Calculated properties

With LDA, we obtain for wz-AlN:Ga,Lu with 16.7% Ga and 16.7% Lu as percentages of all cation sites (stress-free, one quasi-random Al32Ga8Lu8N48 cell, lowest unconstrained path found for polarization reversal in 48 formula units) (remark: not checked against measurements) a switching barrier Eb of 77.7 meV per formula unit.

Calculations on a Zn atom (bonded to 4 O; 2.62 Å from the defect) at interstitial H (charge +1; as a hydroxyl; nearest metals Zn at 2.4 Å, Zn at 2.5 Å, Zn at 2.5 Å, Zn at 2.6 Å and In at 2.7 Å) in a-In-Zn-O (cation ratio In:Zn = 1:5) with r2SCAN (remark: not checked against measurements; a learned potential made the glass; without the cell's charged background, about 0.2 eV higher per unit of positive charge; with the core hole its sign may differ) yield an initial-state Zn 1s core-level shift (CLS) from the mean Zn binding energy in the defect-free film of 0.08 eV and a defect-induced initial-state shift in the Zn 1s binding energy of the same atom of 0.10 eV.

With HSE06, we obtain for C on Si's site with added H near the interface of pseudomorphic Si0.75Ge0.25 on Si(001) (3.4 Å into the Si0.75Ge0.25 from interface 1) (remark: one site in one model; shallow levels aren't counted) a preferred charge state in the p-type limit (Fermi level at the Si₀.₇₅Ge₀.₂₅ VBM) of 0.00 e and a charge state with the lowest formation energy for EF at the CBM of Si₀.₇₅Ge₀.₂₅ of -1 e.

Calculations on the reaction ScCp2Cl(g) + 2 SiH4(g) → ScSi(s) + 2 CpH(g) + SiH3Cl(g) + 3/2 H2(g) with rev-vdW-DF2 (remark: this method missed its lab check, putting depositions too far uphill) yield a ΔE_rxn (electronic) of 1.65 eV, a Gibbs reaction energy at 200 °C, all gases at 1 bar each of 0.74 eV, a Gibbs reaction energy at 300 °C, all gases at 1 bar each of 0.54 eV and a Gibbs reaction energy at 400 °C, all gases at 1 bar each of 0.34 eV.

With r2SCAN on a learned potential's geometries, we obtain for an excess fluorine atom in a-Ru₇₂B₂₈ (mean over cells) (remark: a learned potential made the glass; too high, as those sites weren't relaxed in DFT) a median relative energy of the remaining sites above the ground-state site of 2.20 eV.

With RPBE ΔSCF on r2SCAN+rVV10 geometries, we obtain for a C atom (bonded to 2 H and 2 C) of intact adsorbed Si(nPr)(OMe)3 on adsorbate-free Mo(110) (coverage 0.65 per nm²) (remark: not checked against measurements; at best metastable, as a reacted form is lower; the hole is probably overscreened in this small cell; a charge-transfer final state, so the main line may lie higher) a core-level C 1s binding-energy shift (relative to C bonded to 2 H and 2 C in gaseous Si(nPr)(OMe)3, after adding the adsorbate-free surface's work function) of 0.49 eV.

With r2SCAN with a full core hole, we obtain for an O atom (neighbours Ga at 1.79 Å (which has 4 O), Ga at 1.83 Å (4 O), Zn at 2.12 Å (5 O)) in a-Ga-Zn-O (cation ratio Ga:Zn = 1:5) (defect-free, quenched sample 5, 1 eV broadening, energy scale calibrated to ZnO's measured peak) (remark: not checked against measurements; a learned potential made the glass) an oxygen K-edge photoabsorption cross section at peak 1 of 3 of 0.99 Mb, a σ_abs at O K-edge peak 2 of 3 of 0.90 Mb and an O K-edge absorption cross section at the 3rd of 3 peaks of 0.45 Mb.

With r2SCAN, we obtain for a silicon-on-hafnium antisite defect in hafnon (HfSiO₄) (net spin 1 μB at charge -1 and 0 μB at charge -2) (remark: such values missed their lab check) a spectral width of the emission at T = 0 K (h⁺ capture, initial q = -2) of 0.64 eV.

Calculations on a defect pair of nitrogen at the oxygen position and a lithium interstitial defect in β-Ga₂O₃ (charge 0, on the O site with 4 Ga at 1.87 to 2.07 Å, atom: N with 4 Ga at 1.86 to 1.98 Å, part of the defect) with r2SCAN ΔSCF (remark: such values missed their lab check) yield a N 1s core-level binding energy shift relative to substitutional N on the O site in charge state -1 of 0.56 eV, an initial-state component of the N 1s XPS chemical shift, referenced to nitrogen substituting for oxygen in the -1 charge state of 0.54 eV and a final-state contribution to the N 1s core-level shift relative to N on the O site in charge state -1 of 0.02 eV.

Calculations on an O atom (bonded to 2 Ga and 1 Zn at 1.84 to 1.98 Å) in a-Ga-Zn-O (cation ratio Ga:Zn = 1:1) (defect-free, quenched sample 7) with LAK on r2SCAN geometries (remark: such values missed their lab check; a learned potential made the glass) yield a ¹⁷O QCC (C_Q) of 4.47 MHz.

With r2SCAN on HSE06 geometries, we obtain for iridium at the aluminum position in alpha-Al₂O₃ (charge +3, spin 3/2, about C3 symmetry, nucleus: Al with 6 O at 1.78 to 2.12 Å, 2.92 Å from the atom with the most spin, mean of 3 alike) a quadrupole coupling constant CQ(²⁷Al) of -4.22 MHz and a Voronoi spin population of the atom of 0.003 electrons.

With RPBE + harmonic transition-state theory on rescaled rev-vdW-DF2 geometries and vibrations, we obtain for P penetration into Cu(100) (1.7 P atoms/nm², from its most stable site on the surface to that 2.15 to 4.3 Å deep) (remark: not checked against measurements; the saddle leads to a state with a displaced host atom) a lg(k/s⁻¹) at 200 °C of -18.7, a lg(k/s⁻¹) at 300 °C of -13.2 and a lg(k/s⁻¹) at 400 °C of -9.4.

With r2SCAN on HSE06 geometries, we obtain for a defect pair of chlorine at the oxygen position and hafnium at the zirconium position in monoclinic ZrO₂ [P2₁/c] (charge 0, spin 1/2, on the O site with 3 Zr at a mean 2.09 Å, about C1 symmetry, nucleus: Zr with 6 O at 2.10 to 2.27 Å and 1 Cl at 2.44 Å, with the most spin) (remark: not checked against measurements) a quadrupolar coupling constant of ⁹¹Zr of -23.3 MHz.

With transition-state theory on HSE06//r2SCAN+rVV10 with r2SCAN+rVV10's prefactor, we obtain for a Zn monomer on bare GaAs(110) (remark: the same calculation in r2SCAN+rVV10 missed its lab check on barriers) an adatom hop rate per path along the second-easiest diffusion direction at 25 °C of 1600 s⁻¹, an adatom hop rate per path along the second-easiest diffusion direction at 100 °C of 180000 s⁻¹, an adatom hop rate per path along the second-easiest diffusion direction at 250 °C of 4e+07 s⁻¹ and an adatom hop rate per path along the second-easiest diffusion direction at 400 °C of 8e+08 s⁻¹.

With HSE06 on r2SCAN+rVV10 geometries, we obtain for polar orthorhombic (Pca21) HfO2 with Lu on 6.25% of the cation sites and compensating vacancies on 1.56% of the O sites ((111) film at +2% biaxial strain, one quasi-random Hf30Lu2O63 cell, lowest unconstrained path found for polarization reversal in 32 formula units) (remark: not checked against measurements; the path passes a structure below both polar states) a switching barrier Eb of 33.1 meV per formula unit.

With r2SCAN, we obtain for an O vacancy with one H 2.7 Å away (charge 0; as H on metal; the missing O was bonded to 2 In and 1 Zn; the metals nearest to the vacant site are In at 1.7 Å, Zn at 2.1 Å, In at 2.2 Å, In at 3.1 Å and Zn at 3.7 Å) in a-In-Zn-O (cation ratio In:Zn = 1:1) (remark: not checked against measurements; a learned potential made the glass; this form is never the stable one in HSE06) an rms EPR linewidth ΔB_rms (whole pattern, In, Ga and H hyperfine structure) of 221.1 mT, an rms width of the whole ESR spectrum from In, Ga and H hyperfine coupling with the dominant nucleus omitted of 7.6 mT and a normalized participation ratio of the spin density (~160-atom cell) of 0.044.